DFT results

Crystal & Case & Functional & Remark & Result \\
\hline
MoO$_2$(NH$_3$)Cl* dissociation to MoO$_2$(NH$_2$)Cl* and H* on the Mo/N termination of β-Mo$_2$N(001) & - & harmonic transition-state theory on RPBE//rev-vdW-DF2 & - & decadic logarithm of the forward rate coefficient in s⁻¹ at 200 °C 5.7; decadic logarithm of the forward rate coefficient in s⁻¹ at 300 °C 6.8; decadic logarithm of the forward rate coefficient in s⁻¹ at 400 °C 7.6; common logarithm of the rate constant of the back reaction in s⁻¹ per site, at 300 °C and unit coverages -0.8 \\
reaction Rh(acac)(CO)2* → Rh(CH3C(O)CHC(CH2)O)(CO)2* + H* on Rh(111) precovered with 6.4 CH3 per nm² & 1.57 nm² cell, acac: acetylacetonate & harmonic transition-state theory on r2SCAN+rVV10//rev-vdW-DF2 & the same calculation in rev-vdW-DF2 missed its lab check on clean surfaces' barriers; the barrier may be too high, as the path starts above the reactants' lowest state; the slab's lower magnetic state isn't used; may be too fast, as any rise to the separated fragments isn't counted & decadic logarithm of the forward rate coefficient in s⁻¹ at 200 °C 1.7; decadic logarithm of the forward rate coefficient in s⁻¹ at 300 °C 3.5; decadic logarithm of the forward rate coefficient in s⁻¹ at 400 °C 4.7; common logarithm of the reaction probability per surface collision from the gas phase at 300 °C, layer blocking not included 0.0 \\
dissociation of HCN* into CH* and N* on Si-terminated hexagonal MoSi$_2$(10$\bar{1}$1) & - & harmonic transition-state theory on optB88-vdW//rev-vdW-DF2 & the same calculation in rev-vdW-DF2 missed its lab check on barriers; a much lower path may exist & decadic logarithm of the forward rate coefficient in s⁻¹ at 200 °C -4.7; decadic logarithm of the forward rate coefficient in s⁻¹ at 300 °C -1.5; decadic logarithm of the forward rate coefficient in s⁻¹ at 400 °C 0.7; common logarithm of the rate constant of the back reaction in s⁻¹ per site, at 300 °C and unit coverages -0.9; log10 of the reaction probability per gas-surface collision at 300 °C -1.8 \\
dissociation of adsorbed Ni(CO)$_2$ into adsorbed Ni(CO) and CO on Ni/Si-terminated NiSi(010) (lattice parameters b < a < c) & - & harmonic transition-state theory on RPBE//rev-vdW-DF2 & - & decadic logarithm of the forward rate coefficient in s⁻¹ at 200 °C 12.4; decadic logarithm of the forward rate coefficient in s⁻¹ at 300 °C 12.4; decadic logarithm of the forward rate coefficient in s⁻¹ at 400 °C 12.5; common logarithm of the rate constant of the back reaction in s⁻¹ per site, at 300 °C and unit coverages 9.6 \\
surface reaction AlF$_2$_ads → AlF_ads + F_ads on single-crystal Mo(321) & - & harmonic transition-state theory on RPBE//rev-vdW-DF2 & - & decadic logarithm of the forward rate coefficient in s⁻¹ at 200 °C 11.2; decadic logarithm of the forward rate coefficient in s⁻¹ at 300 °C 11.4; decadic logarithm of the forward rate coefficient in s⁻¹ at 400 °C 11.6; common logarithm of the rate constant of the back reaction in s⁻¹ per site, at 300 °C and unit coverages 8.2 \\
surface step N$_2$H$_4$* + Cl* → NH$_2$NH* + HCl* on the (111) face of nickel & - & harmonic transition-state theory on rev-vdW-DF2 & this method missed its lab check on barriers; probably too high; only an estimate, as no saddle converged & log10 of the site-normalized forward rate constant in s⁻¹ at unit coverages, 200 °C 1.3; log10 of the site-normalized forward rate constant in s⁻¹ at unit coverages, 300 °C 3.6; log10 of the site-normalized forward rate constant in s⁻¹ at unit coverages, 400 °C 5.2; common logarithm of the rate constant of the back reaction in s⁻¹ per site, at 300 °C and unit coverages 11.1 \\
the reaction IrO(Me-amd)* → IrO* + Me-amd* on Ir(111) & Me-amd: N,N'-dimethylacetamidinate & harmonic transition-state theory on rev-vdW-DF2 & this method missed its lab check on barriers & decadic logarithm of the forward rate coefficient in s⁻¹ at 200 °C 11.5; decadic logarithm of the forward rate coefficient in s⁻¹ at 300 °C 11.7; decadic logarithm of the forward rate coefficient in s⁻¹ at 400 °C 11.9; common logarithm of the rate constant of the back reaction in s⁻¹ per site, at 300 °C and unit coverages 7.1 \\
the reaction WO2Cl2* + SiCl3* → WO2Cl* + SiCl4* on Si-terminated tetragonal WSi2(112) & - & harmonic transition-state theory on RPBE//rev-vdW-DF2 & a lower path, on which other bonds change too, may exist; a much lower path may exist; further bonds break past the saddle & log10 of the site-normalized forward rate constant in s⁻¹ at unit coverages, 200 °C -2.8; log10 of the site-normalized forward rate constant in s⁻¹ at unit coverages, 300 °C 0.1; log10 of the site-normalized forward rate constant in s⁻¹ at unit coverages, 400 °C 2.1; common logarithm of the rate constant of the back reaction in s⁻¹ per site, at 300 °C and unit coverages 2.8 \\
O$_2$* → 2 O* on Al/Rh-terminated RhAl(110) & - & harmonic transition-state theory on RPBE//rev-vdW-DF2 & it probably has a faster way to split & decadic logarithm of the forward rate coefficient in s⁻¹ at 200 °C 12.7; decadic logarithm of the forward rate coefficient in s⁻¹ at 300 °C 12.7; decadic logarithm of the forward rate coefficient in s⁻¹ at 400 °C 12.8; common logarithm of the rate constant of the back reaction in s⁻¹ per site, at 300 °C and unit coverages -24.5; log10 of the reaction probability per gas-surface collision at 300 °C 0.0 \\
CHCHCCO* → CHCHC* + CO* on Ru(10$\bar{1}$5) & - & harmonic transition-state theory on optB88-vdW//rev-vdW-DF2 & the same calculation in rev-vdW-DF2 missed its lab check on barriers & decadic logarithm of the forward rate coefficient in s⁻¹ at 200 °C 8.0; decadic logarithm of the forward rate coefficient in s⁻¹ at 300 °C 9.1; decadic logarithm of the forward rate coefficient in s⁻¹ at 400 °C 9.8; common logarithm of the rate constant of the back reaction in s⁻¹ per site, at 300 °C and unit coverages -0.8 \\
reaction Nb(N(CH3)2)2* → Nb(N(CH3)2)* + N(CH3)2* on Si-terminated NbSi2(10-12) & - & harmonic transition-state theory on RPBE//rev-vdW-DF2 & - & decadic logarithm of the forward rate coefficient in s⁻¹ at 200 °C 10.4; decadic logarithm of the forward rate coefficient in s⁻¹ at 300 °C 11.1; decadic logarithm of the forward rate coefficient in s⁻¹ at 400 °C 11.6; common logarithm of the rate constant of the back reaction in s⁻¹ per site, at 300 °C and unit coverages 7.2 \\
elementary step SiF$_2$N(CH$_3$)$_2$* → SiFN(CH$_3$)$_2$* + F* at the Co/Si-terminated (100) surface of CoSi & - & harmonic transition-state theory on optB88-vdW//rev-vdW-DF2 & the same calculation in rev-vdW-DF2 missed its lab check on barriers & decadic logarithm of the forward rate coefficient in s⁻¹ at 200 °C -0.1; decadic logarithm of the forward rate coefficient in s⁻¹ at 300 °C 2.1; decadic logarithm of the forward rate coefficient in s⁻¹ at 400 °C 3.7; common logarithm of the rate constant of the back reaction in s⁻¹ per site, at 300 °C and unit coverages 10.0 \\
splitting of chemisorbed SiI$_2$ into adsorbed SiI and an iodine adatom on Si-terminated TaSi$_2$(10$\bar{1}$2) & - & harmonic transition-state theory on RPBE//rev-vdW-DF2 & - & decadic logarithm of the forward rate coefficient in s⁻¹ at 200 °C 12.3; decadic logarithm of the forward rate coefficient in s⁻¹ at 300 °C 12.3; decadic logarithm of the forward rate coefficient in s⁻¹ at 400 °C 12.4; log10 of the reaction probability per gas-surface collision at 300 °C 0.0 \\
reaction Al(iPr-amd)Cl* → Al(iPr-amd)* + Cl* on Al-terminated θ-CuAl2(001) & iPr-amd: N,N'-diisopropylacetamidinate & harmonic transition-state theory on r2SCAN+rVV10//rev-vdW-DF2 & the same calculation in rev-vdW-DF2 missed its lab check on barriers & decadic logarithm of the forward rate coefficient in s⁻¹ at 200 °C 9.4; decadic logarithm of the forward rate coefficient in s⁻¹ at 300 °C 10.6; decadic logarithm of the forward rate coefficient in s⁻¹ at 400 °C 11.3; common logarithm of the rate constant of the back reaction in s⁻¹ per site, at 300 °C and unit coverages 12.3 \\
reaction 2 NH2* → NH3* + NH* on Hf/N-terminated HfN(100) & - & harmonic transition-state theory on r2SCAN+rVV10//rev-vdW-DF2 & the same calculation in rev-vdW-DF2 missed its lab check on barriers; the program warned about an electronic state & log10 of the site-normalized forward rate constant in s⁻¹ at unit coverages, 200 °C 2.7; log10 of the site-normalized forward rate constant in s⁻¹ at unit coverages, 300 °C 5.0; log10 of the site-normalized forward rate constant in s⁻¹ at unit coverages, 400 °C 6.5 \\
Ti(HBr)(NH$_2$)Br* formation from Ti(NH$_3$)Br$_2$* on N/Ti-terminated TiN(100) & - & harmonic transition-state theory on rev-vdW-DF2 & this method missed its lab check on barriers & decadic logarithm of the forward rate coefficient in s⁻¹ at 200 °C -3.0; decadic logarithm of the forward rate coefficient in s⁻¹ at 300 °C -0.2; decadic logarithm of the forward rate coefficient in s⁻¹ at 400 °C 1.8; log10 of the reverse rate constant in s⁻¹ at 300 °C 10.7 \\
reaction Ni(CH3C(CH2)CH3)Cl* → NiCl* + CH3C(CH2)CH3* on Al/Ni-terminated NiAl(110) & - & harmonic transition-state theory on optB88-vdW//rev-vdW-DF2 & the same calculation in rev-vdW-DF2 missed its lab check on barriers; only an estimate, as no saddle converged & decadic logarithm of the forward rate coefficient in s⁻¹ at 200 °C -0.7; decadic logarithm of the forward rate coefficient in s⁻¹ at 300 °C 1.8; decadic logarithm of the forward rate coefficient in s⁻¹ at 400 °C 3.5; common logarithm of the rate constant of the back reaction in s⁻¹ per site, at 300 °C and unit coverages 6.3 \\
surface step CH$_3$C(N)CH$_2$O* + O* → CH$_3$C(N)CHO* + OH* on the (111) face of copper & - & harmonic transition-state theory on r2SCAN+rVV10//rev-vdW-DF2 & the same calculation in rev-vdW-DF2 missed its lab check on barriers & log10 of the site-normalized forward rate constant in s⁻¹ at unit coverages, 200 °C 4.3; log10 of the site-normalized forward rate constant in s⁻¹ at unit coverages, 300 °C 5.7; log10 of the site-normalized forward rate constant in s⁻¹ at unit coverages, 400 °C 6.7; common logarithm of the rate constant of the back reaction in s⁻¹ per site, at 300 °C and unit coverages 2.5 \\
dissociation of cyclo[CCHCHCHCHCH]* into cyclo[CCCHCHCHCH]* and H* on the Ru/Si-terminated (110) slab of CsCl-type RuSi & - & harmonic transition-state theory on rev-vdW-DF2 & this method missed its lab check on barriers & decadic logarithm of the forward rate coefficient in s⁻¹ at 200 °C 4.7; decadic logarithm of the forward rate coefficient in s⁻¹ at 300 °C 6.3; decadic logarithm of the forward rate coefficient in s⁻¹ at 400 °C 7.4; common logarithm of the rate constant of the back reaction in s⁻¹ per site, at 300 °C and unit coverages 9.3 \\
the reaction NiI2* → NiI* + I* on Ni-terminated δ-Ni2Si(100) (axes b < a < c) & - & harmonic transition-state theory on optB88-vdW//rev-vdW-DF2 & the same calculation in rev-vdW-DF2 missed its lab check on barriers; no saddle, as the path falls straight to the products & decadic logarithm of the forward rate coefficient in s⁻¹ at 200 °C 13.0; decadic logarithm of the forward rate coefficient in s⁻¹ at 300 °C 13.1; decadic logarithm of the forward rate coefficient in s⁻¹ at 400 °C 13.0; common logarithm of the rate constant of the back reaction in s⁻¹ per site, at 300 °C and unit coverages 10.3 \\